Computed values

Task: estimate the LAK on r2SCAN geometries result for a Ga atom (bonded to 4 O; 3.81 Å from the defect) at an O vacancy holding one H (charge -1; as H on metal; the missing O was bonded to 1 Ga and 2 Zn; nearest metals Ga at 1.8 Å, Zn at 2.0 Å, Zn at 2.7 Å, Ga at 3.0 Å and Ga at 3.3 Å) in melt-quenched amorphous InGaZnO$_4$ (quench rate 3 K/ps) (remark: such values missed their lab check; a learned potential made the glass; metals trap two of the electrons, and in HSE06 such forms are almost never as stable as charge +1; includes a lasting rearrangement of the glass).
Answer: ⁷¹Ga NMR quadrupolar coupling parameter C_Q 19.5 MHz